Calculated properties

compound & case & functional & remark & ²H quadrupole coupling C_Q (eQV_zz/h) [MHz] & quadrupolar asymmetry \\
\hline
a-InGaZnO4 cooled at a rate of 270 × 10¹² K/s & H atom (neighbours In at 1.78 Å (which has 5 O), Zn at 1.89 Å (3 O); nearest O at 2.53 and 2.66 Å) at an O vacancy holding two H (charge 0; as two H on metals; the missing O was bonded to 2 In and 1 Ga; nearest metals Ga at 1.8 Å, In at 2.3 Å, Zn at 2.8 Å, In at 2.9 Å and Zn at 3.5 Å) & HSE06 on r2SCAN geometries & such values missed their lab check, which had only other elements; a learned potential made the glass; includes a lasting rearrangement of the glass & 0.063 & 0.13 \\